Computed values

| crystal | symmetry | system | functional | remark | result |
|---|---|---|---|---|---|
| V_O+H complex in a-GaZnO with Ga:Zn = 1:5 | - | site mean | DD-PBE0 | a learned potential made the glass; not checked against measurements | ΔE_fill per H from H2 gas, empty vacancy q = 0, filled vacancy q = +1, EF at CBM (negative = energetically favourable) 0.17 eV; ΔE_fill per H from H2 gas, empty vacancy q = +2, filled vacancy q = +1, EF at CBM (negative = energetically favourable) -1.60 eV |
| TaNCl3_ad → TaCl3_ad + N_ad on TaN(10-11) (ε phase, N termination) | - | - | RPBE//rev-vdW-DF2 | this method puts whole depositions too far uphill | reaction energy with each species adsorbed separately 0.93 eV |
| one F atom on free-standing monolayer h-BN with a four-atom hole (one N and its three neighbours) whose 6 rim atoms are replaced by O | - | - | transition-state theory on r2SCAN+rVV10 | not checked against measurements; rough, by a factor of ten or more; no tunnelling | log10 of the rate constant in s⁻¹ for crossing the barrier through the sheet from the landing site at 25 °C -14.9; log10 of the prefactor for crossing the barrier through the sheet in s⁻¹ (from where it lands, 25 °C) 13.8; log10 of the rate constant in s⁻¹ for crossing the barrier through the sheet from the landing site at 400 °C 0.9; log10 of the prefactor for crossing the barrier through the sheet in s⁻¹ (from where it lands, 400 °C) 13.7 |
| reaction Al(N(CH3)2)Cl* → Al(N(CH3)2)* + Cl* on IrAl(110) | - | - | non-spin-polarized r2SCAN+rVV10//rev-vdW-DF2 | the same calculation in rev-vdW-DF2 missed its lab check; these minima needn't be the lowest | Ea (forward, from the last local minimum before the TS) 0.220 eV; reverse Ea from the product-side minimum next to the TS 0.177 eV |
| non-crystalline In2O3 | - | O atom (neighbours In at 2.03 Å (which has 4 O), In at 2.08 Å (6 O), In at 2.09 Å (5 O); 2.72 Å from the defect) at an O vacancy holding one H (charge +1; as H on metal; the missing O was bonded to 4 In; nearest metals In at 2.0 Å, In at 2.1 Å, In at 2.4 Å, In at 2.4 Å and In at 3.7 Å) | LAK ΔSCF on r2SCAN geometries | not checked against measurements; a learned potential made the glass; without the cell's charged background, about 0.2 eV higher per unit of positive charge | EB(O 1s) − ⟨EB(O 1s, defect-free film)⟩ 0.14 eV |
| gas-phase dissociative ionization e⁻ + SbH2(NMe2) → SbH2⁺ + NMe2 + 2 e⁻ | - | - | ωB97M-V//ωB97X-D3(BJ) | not checked against measurements | 0 K thermochemical threshold energy 10.64 eV |
| gas-phase dissociative electron attachment e⁻ + PH(NMe2) → P(NMe2)⁻ + H | - | - | B2GP-PLYP-D3(BJ)//ωB97X-D3(BJ) | not checked against measurements | 0 K thermochemical threshold energy 2.51 eV |
| CrB-type VB | Cmcm | - | r2SCAN (VASP) | not checked against measurements | ballistic-limit conductance per cross-sectional area, current crossing the (111) plane 0.531 ×10¹⁵ S/m²; direction-averaged specific Sharvin conductance 0.563 ×10¹⁵ S/m² |
| gaseous pentaethoxotantalum (Ta(OEt)5) | - | Ta atom (bonded to 5 O), free molecule | r2SCAN+rVV10 | - | shortest Ta–O bond length 1.90 Å; largest bonded Ta–O distance 1.92 Å |
| clean AlN(10-10) | - | surface Al atom (bonded to 3 N, and to N of the adsorbate; level with the adsorbate-free surface's top heavy atom) beside intact adsorbed pyridine, 1.08 nm⁻² coverage | r2SCAN on r2SCAN+rVV10 geometries | - | ground-state Bader charge of Al 2.40 e; Q_Bader of Al (final state, incl. core-hole charge) 2.69 e |
| amorphous ternary oxide containing indium and zinc in a mole ratio of 1 to 2 | - | O atom (bonded to 2 In and 2 Zn; 2.63 Å from the defect) at an O vacancy (charge 0; the missing O was bonded to 4 In; nearest metals In at 1.7 Å, In at 1.8 Å, In at 2.5 Å, Zn at 2.9 Å and In at 2.9 Å) | LAK on r2SCAN geometries | such values missed their lab check; a learned potential made the glass; includes a lasting rearrangement of the glass | ¹⁷O C_Q 1.28 MHz |
| gas-phase dissociation MgH(NMe2) → MgH + NMe2 | - | - | r2SCAN-D4//ωB97X-D3(BJ) | not checked against measurements | bond cleavage energy at 0 K 2.62 eV |
| reaction ScCp2* + AlH3Cl* → ScHCp2* + AlH2Cl* on Al/Sc-terminated Al3Sc(111) | - | - | RPBE//rev-vdW-DF2 | only an estimate, as no saddle converged | reaction barrier referenced to the separately adsorbed reactants 0.18 eV |
| aqueous cleavage of the Si-O bond of Si(OSiH3)2(OH)-OSiH3 (a cluster model of SiO2) by water (helped by NH4⁺) | - | 3 extra explicit H2O, [etchant] = 1 M, associative pathway | ωB97M-V/SMD//B3LYP-D4 | this method missed its lab check | ΔEel(separated reactants → reactant complex) -42.4 kJ mol⁻¹; ΔEel(separated reactants → TS1, Si–O formation + 2 H transfers) 14.0 kJ mol⁻¹; electronic energy of intermediate 1 (adduct) referenced to the infinitely separated reactants 2.2 kJ mol⁻¹; second-step (H transfer) transition-state electronic energy relative to the reactants at infinite separation 6.1 kJ mol⁻¹; electronic energy of the second intermediate (adduct) relative to the isolated reactants -4.3 kJ mol⁻¹; electronic energy of the silicon–oxygen bond cleavage transition state (TS3) referenced to the infinitely separated reactants -2.8 kJ mol⁻¹ |
| wet-etch step in which H3PO4 in water breaks the Ge-O bond of the GeO2 cluster model Ge(OH)2F-OGe(OH)3 | - | 3 extra explicit H2O, [etchant] = 1 M, associative pathway | ωB97M-V/C-PCM//B3LYP-D4 | this method missed its lab check | Gibbs free energy barrier at 25 °C (largest rise from the reactants or any preceding minimum) 59.2 kJ mol⁻¹; log10(k_Eyring/s⁻¹) per bond at 25 °C with 1 mol/L etchant 2.4 |
| stepped Ru(10-15) with one top-plane Ru atom replaced by I | - | optimized geometry has I off its nominal site | rev-vdW-DF2 | this method missed its lab check on pure metals | energy to replace one ruthenium atom with iodine, referred to gaseous HI less half a molecule of H2 and to solid ruthenium -2.11 eV; ΔE_seg (this site minus the equivalent site at 3.9 Å depth) -5.60 eV |
| bare W(110) surface | - | reaction Mo(C6H6)2 → C12H11Mo* + H* (by C-H scission) at a full inhibitor layer of acetylacetone (enol) (bound by Hacac → C5H7O2* + ½ H2; 2.7 per nm²), less one molecule per cell,, surface cell area 1.48 nm², p = 10 Pa | transition-state theory on rev-vdW-DF2//r2SCAN+rVV10 | not checked against measurements; a spectator ligand has slipped on or left its metal; a structure isn't fully relaxed; other bonds change too; with estimated vibrations | log10(r_net / s⁻¹) per site at 150 °C, competing reactions neglected 4.2; log10(r_net / s⁻¹) per site at 250 °C, competing reactions neglected 4.2; log10(r_net / s⁻¹) per site at 350 °C, competing reactions neglected 4.1 |
| amorphous Ta2O5 surface with an OH density of 4.7 nm⁻² | - | reaction O-H* + TiCl4 → O-TiCl3* + HCl (first ligand exchange), 1.27 nm² slab cell | r2SCAN+rVV10 | one patch of a glass that a learned potential made | net Bader charge of the reacting O atom at the saddle point -1.19 e; net Bader charge of the reacting H atom at the saddle point 0.57 e; net Bader charge of the reacting Ti atom at the saddle point 2.11 e; net Bader charge of the reacting Cl atom at the saddle point -0.69 e |
| rutile GeO2 | P42/mnm, #136 | W atom occupying a Ge lattice site (W_Ge), minimum-energy configuration at every charge state | DD-r2SCAN | the supercell may bias an open shell's anisotropy; not checked against measurements | lowest principal value of the force dipole tensor at defect charge q = 0 (positive when it dilates the crystal) 9.4 eV; middle principal value of the elastic dipole tensor Pij at q = 0 (positive = expands the crystal) 12.8 eV; elastic dipole tensor, max. principal value (q = 0, > 0 for expansion) 19.8 eV |
| reactant complex of the gas-phase oxidative addition Rh(C2H4)(acac) + NH3 → RhH(C2H4)(acac)(NH2) | - | singlet; acac: acetylacetonate | ωB97X-D3(BJ) | - | interatomic distance R(N-H) for the bond cleaved during the reaction 1.02 Å; Mayer bond order for the nitrogen–hydrogen bond that undergoes cleavage in the reaction 0.96; Rh-N internuclear distance for the bond formed in going from reactants to products 2.08 Å; rhodium-nitrogen bond order from Mayer analysis for the bond that the reaction forms 0.49; Rh-H internuclear distance for the bond formed in going from reactants to products 2.55 Å; rhodium-hydrogen bond order from Mayer analysis for the bond that the reaction forms 0.00 |
| amorphous Ga-Zn oxide (Ga:Zn = 2:1) | - | O atom (bonded to 3 Ga; 3.30 Å from the defect) at an O vacancy holding one H (charge +1; as H on metal; the missing O was bonded to 3 Ga; nearest metals Ga at 1.8 Å, Ga at 2.0 Å, Ga at 2.3 Å, Zn at 3.2 Å and Ga at 3.3 Å) | LAK on r2SCAN geometries | such values missed their lab check; a learned potential made the glass | ¹⁷O C_Q 4.16 MHz |
| vacuum-separated Hf0.5Zr0.5O2 (101) slab containing 5 cation planes and constructed from the tetragonal structure (space group P42/nmc) | - | orientation given in the axes of a 3.6 × 3.6 × 5.2 Å cell, Hf planes alternating with Zr planes, 1 NH3 per surface, in-plane cell area 45 Å² | r2SCAN on r2SCAN+rVV10 geometries | not checked against measurements | E_rel of the parent crystal (reference: bulk monoclinic P21/c) 114.1 meV per cation |
| polar orthorhombic (Pca21) Hf0.5Zr0.5O2 with Al on 6.25% of the cation sites, Gd on 6.25% of the cation sites and compensating vacancies on 3.12% of the O sites | - | stress-free, one quasi-random Hf14Zr14Al2Gd2O62 cell, single domain, axis 1 the long one and 3 along the polarization as counted from fluorite | GGA-PBEsol | not checked against measurements; functionals disagree widely | d33,f of a substrate-clamped film along the c axis -6.32 pm/V |
| non-crystalline Ta36Al54N10 | - | structure obtained by quenching the liquid | GGA-PBEsol | a learned potential made the glass | shortest N–N nearest-neighbor distance 2.65 Å; minimum N–Ta nearest-neighbour separation 1.95 Å; minimum N–Al nearest-neighbour separation 1.86 Å; shortest Ta–Ta nearest-neighbor distance 2.61 Å; minimum Ta–Al nearest-neighbour separation 2.58 Å; shortest Al–Al nearest-neighbor distance 2.45 Å |